First-principles data

crystal; system; theory; remark; result
Ga-Zn-O in the amorphous phase (Ga:Zn at. ratio 2:1); "Zn atom (bonded to 4 O; 3.40 Å from the defect) at an O vacancy holding two H (charge +2; as one H on metal and a hydroxyl; the missing O was bonded to 2 Ga and 1 Zn; nearest metals Ga at 1.7 Å, Zn at 2.0 Å, Ga at 2.5 Å, Zn at 2.9 Å and Ga at 3.1 Å)"; LAK on r²SCAN geometries; "such values missed their lab check; a learned potential made the glass; includes a lasting rearrangement of the glass"; electric quadrupole interaction constant C_Q(⁶⁷Zn) -21.6 MHz
In-Zn-O in the amorphous phase (In:Zn at. ratio 1:5); "Zn atom (neighbours O at 1.94, 1.95, 1.99 and 2.04 Å; nearest metal Zn at 2.76 Å; 2.49 Å from the defect) at interstitial H (charge +1; as a hydroxyl; nearest metals Zn at 2.2 Å, Zn at 2.4 Å, Zn at 2.5 Å, Zn at 2.6 Å and Zn at 3.0 Å)"; r²SCAN; "such values missed their lab check; a learned potential made the glass; includes a lasting rearrangement of the glass"; "electric quadrupole interaction constant C_Q(⁶⁷Zn) 21.6 MHz; quadrupolar asymmetry parameter ηQ 0.61"
In-Ga-Zn oxide (amorphous, 1:1:4 metal atomic ratio); Zn atom (bonded to 4 O at 1.99 to 2.08 Å), pristine structure from quench run 6; r²SCAN with semicore states; "such values missed their lab check; a learned potential made the glass"; electric quadrupole interaction constant C_Q(⁶⁷Zn) 11.3 MHz
In-Zn-O in the amorphous phase (In:Zn at. ratio 1:2); "Zn atom (bonded to 4 O; 3.81 Å from the defect) at an O vacancy (charge +2; the missing O was bonded to 2 In and 2 Zn; nearest metals Zn at 2.3 Å, Zn at 2.3 Å, In at 2.7 Å, In at 3.0 Å and Zn at 3.0 Å)"; HSE06 on r²SCAN geometries; "such values missed their lab check; a learned potential made the glass"; electric quadrupole interaction constant C_Q(⁶⁷Zn) 21.2 MHz
Ga-Zn-O in the amorphous phase (Ga:Zn at. ratio 1:2); "Zn atom (bonded to 4 O and 1 H; to 4 O without the defect; 1.30 Å from the defect) at an O vacancy holding one H (charge -1; as H on metal; the missing O was bonded to 1 Ga and 2 Zn; nearest metals Zn at 1.3 Å, Zn at 2.0 Å, Ga at 2.7 Å, Ga at 3.2 Å and Ga at 3.4 Å)"; HSE06 on r²SCAN geometries; "such values missed their lab check; a learned potential made the glass; metals trap two of the electrons, and in HSE06 such forms are almost never as stable as charge +1"; electric quadrupole interaction constant C_Q(⁶⁷Zn) -8.6 MHz
In-Ga-Zn oxide (amorphous, 1:3:6 metal atomic ratio); "Zn atom (bonded to 4 O; 2.37 Å from the defect) at interstitial H (charge -1; as a hydroxyl; nearest metals Zn at 2.4 Å, Zn at 2.4 Å, Ga at 2.6 Å, In at 2.7 Å and Ga at 3.0 Å)"; HSE06 on r²SCAN geometries; "such values missed their lab check; a learned potential made the glass; metals trap two of the electrons, and in HSE06 such forms are almost never as stable as charge +1; includes a lasting rearrangement of the glass"; electric quadrupole interaction constant C_Q(⁶⁷Zn) 38.3 MHz
amorphous Ga-Zn oxide (Ga:Zn = 1:5); "Zn atom (bonded to 4 O; 3.64 Å from the defect) at interstitial H (charge -1; as a hydroxyl; nearest metals Zn at 2.4 Å, Zn at 2.5 Å, Zn at 2.5 Å, Zn at 2.8 Å and Zn at 3.1 Å)"; HSE06 on r²SCAN geometries; "such values missed their lab check; a learned potential made the glass; it may ionize in a larger cell; metals trap two of the electrons, and in HSE06 such forms are almost never as stable as charge +1; the sign means little, as η is near 1"; electric quadrupole interaction constant C_Q(⁶⁷Zn) 19.1 MHz
In-Ga-Zn oxide (amorphous, 1:3:2 metal atomic ratio); "Zn atom (bonded to 5 O; 3.82 Å from the defect) at an O vacancy holding one H (charge -1; as H on metal; the missing O was bonded to 2 Ga and 1 Zn; nearest metals Ga at 1.5 Å, Ga at 1.6 Å, Zn at 2.0 Å, Ga at 3.5 Å and Zn at 3.5 Å)"; LAK on r²SCAN geometries; "such values missed their lab check; a learned potential made the glass; metals trap two of the electrons, and in HSE06 such forms are almost never as stable as charge +1"; electric quadrupole interaction constant C_Q(⁶⁷Zn) -19.9 MHz
Ga-Zn-O in the amorphous phase (Ga:Zn at. ratio 1:1); "Zn atom (neighbours O at 1.97, 2.00 and 2.06 Å; H at 1.58 Å; nearest metal Zn at 2.78 Å; 1.58 Å from the defect) at an O vacancy holding one H (charge +1; as H on metal; the missing O was bonded to 1 Ga and 2 Zn; nearest metals Zn at 1.6 Å, Zn at 1.9 Å, Ga at 2.8 Å, Ga at 3.2 Å and Ga at 3.4 Å)"; r²SCAN; "such values missed their lab check; a learned potential made the glass; includes a lasting rearrangement of the glass"; "electric quadrupole interaction constant C_Q(⁶⁷Zn) -22.1 MHz; quadrupolar asymmetry parameter ηQ 0.74"
In-Ga-Zn oxide (amorphous, 5:1:6 metal atomic ratio); "Zn atom (bonded to 4 O and 1 H; to 4 O without the defect; 2.07 Å from the defect) at an O vacancy holding one H (charge -1; as H on metal; the missing O was bonded to 4 Zn; nearest metals Zn at 1.8 Å, Zn at 1.9 Å, Zn at 2.1 Å, Zn at 2.1 Å and Ga at 3.5 Å)"; LAK on r²SCAN geometries; "such values missed their lab check; a learned potential made the glass; it may ionize in a larger cell; metals trap two of the electrons, and in HSE06 such forms are almost never as stable as charge +1"; electric quadrupole interaction constant C_Q(⁶⁷Zn) 22.5 MHz
In-Zn-O in the amorphous phase (In:Zn at. ratio 1:3); "Zn atom (bonded to 4 O; 2.56 Å from the defect) at an O vacancy holding two H (charge +2; as one H on metal and a hydroxyl; the missing O was bonded to 4 Zn; nearest metals Zn at 1.9 Å, Zn at 1.9 Å, Zn at 2.1 Å, Zn at 3.2 Å and Zn at 3.4 Å)"; HSE06 on r²SCAN geometries; "such values missed their lab check; a learned potential made the glass"; electric quadrupole interaction constant C_Q(⁶⁷Zn) 13.9 MHz
In-Ga-Zn oxide (amorphous, 4:1:1 metal atomic ratio); Zn atom (bonded to 5 O at 1.92 to 2.28 Å), pristine structure from quench run 6; r²SCAN with semicore states; "such values missed their lab check; a learned potential made the glass"; electric quadrupole interaction constant C_Q(⁶⁷Zn) -24.7 MHz